Relaxed structures from a DFT study of Mg on Si's site at the perfect 60° dislocation in Si (Fd-3m)

They can include metastable forms and reference structures, such as a clean host or a free molecule. Learned potentials proposed many of the starting structures, and made any amorphous part.

The defect in the dipole's cell (MgSi575), relaxed in r2SCAN:
576
Lattice="18.2425 -18.9558 -1.0481 21.6862 18.9558 0.6063 0 0 15.3992" pbc="T T T"
Si 23.799 -0.39 -0.163
Si 25.948 0.455 -0.161
Si 17.618 -2.76 -0.059
Si 19.83 -16.2 0.011
Si 22.113 -15.399 0.024
Si 15.47 -3.599 0.009
Si 22.1 -3.549 -0.033
Si 24.308 -2.719 -0.007
Si 15.488 -15.431 0.069
Si 15.643 -13.08 0.135
Si 22.279 -13.028 0.073
Si 24.551 -12.259 0.112
Si 17.848 -12.248 0.09
Si 17.893 -9.888 0.107
Si 24.597 -9.861 0.11
Si 20.103 -9.08 0.083
Si 13.496 -6.841 0.147
Si 20.048 -6.716 0.052
Si 26.846 -6.618 0.123
Si 15.636 -5.953 0.089
Si 22.259 -5.914 0.052
Si 11.296 -3.188 0.143
Si 29.104 -3.231 0.147
Si 13.538 -9.159 0.176
Si 26.851 -9.051 0.167
Si 29.094 -5.709 0.182
Si 11.338 -9.896 0.343
Si 10.889 -0.939 0.331
Si 31.554 -2.599 0.377
Si 9.126 -6.156 0.479
Si 38.809 -0.424 0.517
Si 32.296 -0.308 0.525
Si 6.913 -6.804 0.598
Si 9.142 -3.868 0.586
Si 34.558 0.391 0.557
Si 34.956 2.734 0.728
Si 4.993 -2.752 0.755
Si 30.805 3.807 0.909
Si 33.026 6.753 0.885
Si 5.439 -0.415 0.969
Si 7.712 0.309 1.038
Si 1.158 0.411 0.975
Si 30.813 6.095 1.006
Si 8.4 2.622 1.134
Si 28.6 9.842 1.13
Si 28.693 2.985 1.296
Si 10.837 3.297 1.342
Si 10.838 5.753 1.297
Si 26.466 6.737 1.278
Si 13.084 9.075 1.316
Si 26.414 9.073 1.271
Si 24.306 13.057 1.344
Si 17.669 5.916 1.431
Si 24.295 5.93 1.383
Si 13.089 6.647 1.359
Si 19.881 6.712 1.426
Si 19.834 9.074 1.398
Si 15.341 9.872 1.375
Si 22.047 9.875 1.371
Si 22.097 12.234 1.393
Si 15.391 12.267 1.378
Si 17.666 13.026 1.416
Si 24.462 15.41 1.418
Si 15.611 2.729 1.494
Si 22.294 2.75 1.535
Si 17.818 3.551 1.512
Si 24.446 3.582 1.472
Si 17.838 15.393 1.469
Si 20.124 16.19 1.478
Si 29.144 0.74 1.563
Si 13.964 -0.457 1.677
Si 20.511 -0.412 1.729
Si 16.1 0.391 1.664
Si 22.681 0.41 1.744
Si 27.152 -0.318 1.826
Si 18.767 -15.398 1.949
Si 18.748 -3.566 1.882
Si 14.369 -2.808 1.928
Si 20.931 -2.756 1.871
Si 16.532 -16.235 1.974
Si 18.935 -13.038 2.005
Si 21.172 -12.235 1.999
Si 21.22 -9.868 2.008
Si 16.798 -9.096 2.038
Si 23.456 -9.076 2.025
Si 16.736 -6.743 2.014
Si 23.414 -6.698 1.989
Si 18.919 -5.925 1.969
Si 25.646 -5.881 2.028
Si 12.361 -3.914 2.048
Si 25.529 -3.501 1.95
Si 27.765 -2.618 2.02
Si 14.587 -12.26 2.071
Si 14.616 -9.925 2.097
Si 27.974 -9.904 2.111
Si 30.228 -6.59 2.134
Si 12.432 -6.196 2.123
Si 10.235 -9.173 2.304
Si 32.524 -5.868 2.252
Si 32.655 -3.483 2.297
Si 10.228 -6.872 2.366
Si 35.005 -2.756 2.36
Si 31.305 0.678 2.415
Si 5.867 -5.977 2.545
Si 8.124 -2.959 2.546
Si 35.556 -0.433 2.47
Si 37.81 0.381 2.473
Si 5.939 -3.648 2.645
Si 33.986 3.617 2.681
Si 10.842 -0.905 2.775
Si 31.787 2.939 2.786
Si 34.071 5.944 2.78
Si 2.199 -0.401 2.901
Si 4.486 0.404 2.938
Si 8.565 -0.675 2.958
Si 4.958 2.744 2.996
Si 29.715 6.812 2.97
Si 29.697 9.115 3.031
Si 7.301 3.47 3.061
Si 7.421 5.864 3.094
Si 27.555 6.005 3.211
Si 9.707 6.612 3.198
Si 11.96 9.925 3.219
Si 25.322 9.897 3.195
Si 25.352 12.232 3.243
Si 12.141 2.629 3.322
Si 27.656 3.676 3.292
Si 14.278 5.885 3.305
Si 16.513 6.699 3.342
Si 23.189 6.726 3.306
Si 16.478 9.078 3.309
Si 23.137 9.078 3.285
Si 18.718 9.864 3.323
Si 18.774 12.231 3.337
Si 21.015 13.03 3.329
Si 25.552 2.785 3.404
Si 14.384 3.501 3.382
Si 21.161 3.562 3.438
Si 21.002 5.919 3.354
Si 21.195 15.39 3.391
Si 23.439 16.216 3.371
Si 12.677 0.307 3.503
Si 18.978 2.752 3.458
Si 17.203 -0.422 3.632
Si 19.363 0.404 3.625
Si 23.864 -0.397 3.7
Si 26.019 0.467 3.71
Si 22.095 -3.555 3.819
Si 17.626 -2.764 3.797
Si 24.306 -2.739 3.842
Si 19.832 -16.199 3.864
Si 15.486 -15.431 3.911
Si 22.111 -15.394 3.874
Si 22.276 -13.026 3.923
Si 17.848 -12.251 3.939
Si 20.101 -9.084 3.932
Si 20.044 -6.72 3.9
Si 15.637 -5.957 3.944
Si 22.255 -5.921 3.9
Si 15.481 -3.602 3.854
Si 11.218 -3.004 3.857
Si 15.64 -13.077 3.977
Si 24.548 -12.26 3.961
Si 17.89 -9.891 3.957
Si 24.593 -9.867 3.959
Si 26.848 -9.065 4.019
Si 26.838 -6.64 3.975
Si 29.092 -5.751 4.039
Si 29.083 -3.304 3.993
Si 13.545 -9.186 4.055
Si 13.511 -6.876 4.05
Si 11.339 -9.91 4.197
Si 31.528 -2.644 4.214
Si 9.135 -6.103 4.318
Si 32.169 -0.332 4.312
Si 6.922 -6.766 4.441
Si 9.134 -3.804 4.411
Si 38.834 -0.435 4.384
Si 34.479 0.402 4.369
Si 5.02 -2.755 4.619
Si 34.949 2.735 4.574
Si 33.019 6.738 4.737
Si 1.155 0.413 4.827
Si 30.809 3.78 4.774
Si 5.542 -0.428 4.859
Si 30.804 6.077 4.859
Si 7.884 0.288 4.976
Si 8.433 2.628 4.995
Si 28.6 9.881 4.977
Si 26.428 6.836 5.098
Si 26.397 9.148 5.108
Si 10.852 3.305 5.201
Si 10.844 5.758 5.151
Si 24.291 5.941 5.226
Si 13.093 6.649 5.21
Si 13.085 9.076 5.166
Si 19.833 9.076 5.247
Si 15.344 9.867 5.227
Si 22.047 9.88 5.216
Si 22.099 12.238 5.243
Si 15.395 12.258 5.231
Si 24.315 13.048 5.195
Si 15.595 2.73 5.34
Si 28.719 2.954 5.264
Si 24.437 3.588 5.309
Si 17.664 5.915 5.279
Si 19.877 6.712 5.274
Si 17.67 13.017 5.268
Si 17.847 15.381 5.323
Si 24.48 15.406 5.276
Si 20.129 16.183 5.33
Si 22.287 2.757 5.373
Si 17.809 3.547 5.358
Si 13.826 -0.503 5.498
Si 15.987 0.38 5.496
Si 20.515 -0.413 5.564
Si 22.671 0.412 5.559
Si 18.749 -3.571 5.736
Si 20.929 -2.758 5.721
Si 27.234 -0.32 5.674
Si 16.526 -16.234 5.82
Si 18.765 -15.403 5.8
Si 23.412 -6.7 5.84
Si 18.924 -5.929 5.821
Si 12.288 -3.743 5.81
Si 25.53 -3.502 5.799
Si 14.371 -2.811 5.765
Si 18.932 -13.042 5.856
Si 14.599 -12.278 5.925
Si 21.17 -12.239 5.851
Si 21.217 -9.87 5.859
Si 16.801 -9.097 5.889
Si 23.455 -9.08 5.876
Si 16.742 -6.742 5.865
Si 12.385 -6.068 5.939
Si 25.646 -5.884 5.879
Si 27.779 -2.634 5.864
Si 14.63 -9.953 5.957
Si 27.974 -9.907 5.964
Si 30.23 -6.604 5.992
Si 10.24 -9.151 6.144
Si 32.523 -5.873 6.102
Si 32.651 -3.488 6.144
Si 10.22 -6.848 6.205
Si 35 -2.759 6.202
Si 35.507 -0.428 6.287
Si 37.784 0.382 6.307
Si 31.386 0.65 6.269
Si 5.883 -5.966 6.404
Si 8.186 -2.955 6.421
Si 29.096 0.872 6.389
Si 5.984 -3.635 6.512
Si 34.008 3.62 6.539
Si 31.819 2.937 6.64
Si 34.078 5.946 6.631
Si 2.187 -0.405 6.736
Si 4.45 0.412 6.751
Si 4.957 2.747 6.839
Si 29.708 6.844 6.806
Si 8.769 -0.73 6.917
Si 7.301 3.482 6.903
Si 7.42 5.871 6.941
Si 29.701 9.143 6.87
Si 27.503 6.163 7.026
Si 9.707 6.614 7.048
Si 27.572 3.88 7.064
Si 23.184 6.739 7.148
Si 23.136 9.089 7.134
Si 11.962 9.917 7.075
Si 25.324 9.905 7.064
Si 25.363 12.241 7.106
Si 12.144 2.598 7.182
Si 25.55 2.8 7.232
Si 14.382 3.492 7.237
Si 14.276 5.879 7.158
Si 21 5.922 7.202
Si 16.511 6.694 7.194
Si 16.478 9.073 7.161
Si 18.718 9.859 7.175
Si 18.774 12.225 7.19
Si 21.015 13.023 7.181
Si 21.192 15.382 7.243
Si 23.43 16.211 7.215
Si 18.972 2.753 7.302
Si 21.154 3.563 7.28
Si 17.186 -0.419 7.443
Si 12.743 0.282 7.429
Si 19.352 0.403 7.446
Si 23.802 -0.396 7.511
Si 25.944 0.451 7.491
Si 17.614 -2.76 7.64
Si 19.834 -16.204 7.715
Si 22.116 -15.402 7.726
Si 15.468 -3.599 7.709
Si 22.095 -3.555 7.667
Si 24.302 -2.731 7.685
Si 15.494 -15.434 7.768
Si 15.642 -13.083 7.836
Si 22.278 -13.032 7.774
Si 17.847 -12.25 7.79
Si 24.55 -12.265 7.814
Si 17.89 -9.891 7.808
Si 24.595 -9.868 7.811
Si 20.101 -9.083 7.784
Si 13.497 -6.837 7.846
Si 20.045 -6.72 7.753
Si 26.841 -6.636 7.826
Si 15.637 -5.952 7.789
Si 22.255 -5.92 7.751
Si 29.093 -3.292 7.844
Si 11.297 -3.183 7.843
Si 13.541 -9.155 7.875
Si 26.849 -9.063 7.87
Si 29.094 -5.745 7.891
Si 11.342 -9.886 8.04
Si 10.889 -0.936 8.034
Si 31.543 -2.632 8.063
Si 9.127 -6.148 8.181
Si 38.82 -0.429 8.228
Si 32.236 -0.328 8.186
Si 34.516 0.394 8.236
Si 6.913 -6.792 8.301
Si 9.142 -3.862 8.287
Si 34.963 2.729 8.428
Si 4.995 -2.754 8.457
Si 30.799 3.843 8.59
Si 33.028 6.765 8.578
Si 5.442 -0.416 8.672
Si 7.714 0.309 8.74
Si 1.166 0.406 8.681
Si 30.813 6.127 8.691
Si 29.045 0.921 8.849
Si 8.401 2.622 8.836
Si 28.596 9.857 8.834
Si 28.633 3.17 8.969
Si 10.838 3.297 9.044
Si 10.839 5.753 8.999
Si 26.422 6.822 8.992
Si 13.085 9.073 9.02
Si 26.393 9.137 8.986
Si 24.309 13.051 9.049
Si 24.418 3.605 9.129
Si 17.669 5.918 9.131
Si 24.276 5.952 9.07
Si 13.09 6.645 9.062
Si 19.881 6.712 9.126
Si 19.835 9.074 9.099
Si 15.343 9.867 9.079
Si 22.048 9.875 9.071
Si 22.098 12.233 9.095
Si 15.393 12.26 9.084
Si 17.67 13.02 9.119
Si 24.465 15.406 9.121
Si 15.61 2.73 9.194
Si 22.275 2.758 9.217
Si 17.817 3.552 9.21
Si 17.842 15.387 9.174
Si 20.129 16.186 9.181
Si 13.962 -0.457 9.379
Si 20.49 -0.412 9.409
Si 27.169 -0.28 9.432
Si 16.098 0.392 9.366
Si 22.651 0.416 9.398
Si 18.766 -15.399 9.649
Si 18.745 -3.567 9.581
Si 25.537 -3.482 9.643
Si 14.369 -2.808 9.629
Si 20.926 -2.755 9.567
Si 16.53 -16.236 9.674
Si 18.935 -13.038 9.704
Si 21.172 -12.234 9.699
Si 21.222 -9.865 9.708
Si 16.795 -9.099 9.739
Si 23.458 -9.071 9.725
Si 16.734 -6.746 9.714
Si 23.418 -6.69 9.688
Si 18.917 -5.927 9.67
Si 25.651 -5.867 9.726
Si 12.36 -3.913 9.748
Si 27.778 -2.589 9.699
Si 14.58 -12.265 9.768
Si 14.612 -9.93 9.796
Si 27.973 -9.905 9.816
Si 30.228 -6.596 9.845
Si 12.433 -6.196 9.823
Si 10.236 -9.171 10.003
Si 32.521 -5.867 9.955
Si 32.646 -3.48 9.998
Si 31.163 0.705 9.996
Si 10.228 -6.87 10.066
Si 34.995 -2.756 10.056
Si 8.124 -2.959 10.249
Si 35.513 -0.426 10.157
Si 37.784 0.383 10.164
Si 5.866 -5.977 10.252
Si 5.94 -3.648 10.35
Si 31.77 2.927 10.444
Si 33.972 3.607 10.366
Si 10.842 -0.905 10.479
Si 34.061 5.936 10.471
Si 2.204 -0.405 10.606
Si 4.489 0.403 10.641
Si 8.566 -0.676 10.661
Si 4.959 2.743 10.699
Si 29.716 6.816 10.665
Si 29.697 9.121 10.731
Si 7.302 3.469 10.764
Si 7.422 5.864 10.796
Si 27.531 6.079 10.898
Si 9.708 6.611 10.9
Si 11.96 9.921 10.926
Si 25.316 9.906 10.926
Si 12.142 2.628 11.024
Si 27.601 3.761 10.963
Si 14.28 5.884 11.007
Si 16.515 6.697 11.045
Si 23.185 6.726 11.01
Si 16.48 9.076 11.013
Si 23.135 9.078 10.99
Si 18.72 9.861 11.026
Si 18.776 12.228 11.04
Si 25.35 12.238 10.961
Si 21.017 13.026 11.032
Si 25.507 2.843 11.065
Si 14.387 3.5 11.084
Si 21.159 3.562 11.136
Si 20.999 5.919 11.057
Si 21.197 15.386 11.095
Si 23.441 16.213 11.074
Si 12.678 0.306 11.207
Si 18.977 2.751 11.156
Si 17.207 -0.422 11.332
Si 23.828 -0.38 11.336
Si 19.369 0.405 11.322
Si 25.955 0.528 11.271
Si 22.1 -3.544 11.515
Si 17.625 -2.766 11.497
Si 24.31 -2.71 11.528
Si 19.829 -16.197 11.563
Si 15.47 -15.434 11.606
Si 22.11 -15.391 11.574
Si 22.277 -13.023 11.622
Si 17.845 -12.251 11.637
Si 20.103 -9.08 11.631
Si 20.049 -6.714 11.599
Si 15.633 -5.963 11.644
Si 22.261 -5.91 11.598
Si 15.479 -3.606 11.554
Si 11.218 -3.007 11.558
Si 15.636 -13.079 11.674
Si 24.548 -12.256 11.661
Si 17.891 -9.889 11.656
Si 24.596 -9.86 11.659
Si 26.849 -9.054 11.72
Si 13.505 -6.886 11.75
Si 26.841 -6.623 11.675
Si 29.088 -5.729 11.741
Si 29.088 -3.267 11.683
Si 13.535 -9.2 11.754
Si 11.325 -9.933 11.893
Si 31.516 -2.614 11.904
Si 9.135 -6.108 12.019
Si 32.055 -0.277 11.96
Si 34.405 0.406 12.046
Si 6.923 -6.774 12.145
Si 9.134 -3.808 12.113
Si 38.817 -0.431 12.074
Si 5.019 -2.755 12.322
Si 34.926 2.734 12.269
Si 30.775 3.705 12.443
Si 33.003 6.707 12.432
Si 1.144 0.416 12.521
Si 30.783 6.023 12.543
Si 5.543 -0.428 12.562
Si 7.884 0.288 12.678
Si 8.434 2.627 12.696
Si 28.603 9.87 12.683
Si 28.664 2.825 12.781
Si 26.441 6.805 12.836
Si 26.404 9.128 12.831
Si 10.853 3.305 12.902
Si 10.845 5.758 12.852
Si 24.29 5.94 12.932
Si 13.094 6.648 12.912
Si 13.086 9.076 12.87
Si 15.343 9.87 12.929
Si 22.048 9.874 12.924
Si 22.1 12.234 12.948
Si 15.392 12.264 12.933
Si 24.313 13.051 12.908
Si 15.6 2.728 13.042
Si 24.432 3.589 13.016
Si 17.666 5.911 12.983
Si 19.88 6.707 12.98
Si 19.834 9.072 12.951
Si 17.668 13.02 12.967
Si 17.839 15.385 13.021
Si 24.479 15.408 12.983
Si 20.123 16.185 13.028
Si 22.283 2.759 13.075
Si 17.815 3.543 13.062
Si 13.831 -0.505 13.199
Si 15.995 0.378 13.199
Si 20.535 -0.407 13.262
Si 26.99 -0.209 13.255
Si 22.698 0.419 13.253
Si 18.755 -3.566 13.435
Si 20.936 -2.752 13.42
Si 16.515 -16.231 13.516
Si 18.758 -15.399 13.497
Si 21.173 -12.229 13.55
Si 23.428 -6.669 13.538
Si 18.928 -5.924 13.52
Si 12.287 -3.751 13.511
Si 25.553 -3.419 13.493
Si 14.37 -2.815 13.466
Si 27.817 -2.499 13.54
Si 18.933 -13.036 13.554
Si 14.608 -12.264 13.623
Si 21.226 -9.857 13.558
Si 16.805 -9.09 13.588
Si 23.466 -9.059 13.575
Si 16.746 -6.737 13.564
Si 12.381 -6.078 13.639
Si 25.668 -5.833 13.578
Si 14.635 -9.944 13.656
Si 27.975 -9.9 13.663
Si 30.228 -6.587 13.69
Si 10.235 -9.171 13.843
Si 32.519 -5.851 13.799
Si 32.64 -3.459 13.843
Si 10.217 -6.864 13.904
Si 34.993 -2.748 13.898
Si 35.475 -0.415 13.965
Si 37.762 0.386 13.992
Si 31.534 0.723 14.014
Si 5.883 -5.97 14.105
Si 8.186 -2.958 14.121
Si 5.984 -3.638 14.213
Si 34.017 3.651 14.235
Si 31.83 2.979 14.335
Si 34.09 5.966 14.332
Si 2.179 -0.399 14.431
Si 4.446 0.416 14.448
Mg 29.069 0.688 14.396
Si 4.957 2.749 14.538
Si 29.722 6.799 14.504
Si 8.769 -0.732 14.617
Si 7.301 3.485 14.602
Si 7.42 5.874 14.64
Si 29.698 9.108 14.57
Si 27.645 3.675 14.735
Si 27.555 6.011 14.712
Si 9.707 6.619 14.747
Si 23.141 9.079 14.84
Si 11.961 9.928 14.773
Si 25.33 9.891 14.777
Si 25.366 12.231 14.812
Si 12.145 2.596 14.882
Si 14.384 3.489 14.937
Si 14.276 5.877 14.858
Si 21.007 5.916 14.909
Si 16.511 6.693 14.894
Si 23.193 6.727 14.862
Si 16.477 9.073 14.861
Si 18.716 9.86 14.875
Si 18.771 12.227 14.889
Si 21.011 13.025 14.88
Si 21.187 15.385 14.94
Si 23.425 16.218 14.914
Si 18.982 2.751 15.008
Si 25.538 2.792 14.951
Si 21.166 3.557 14.994
Si 17.203 -0.418 15.147
Si 12.744 0.28 15.127
Si 19.376 0.403 15.155
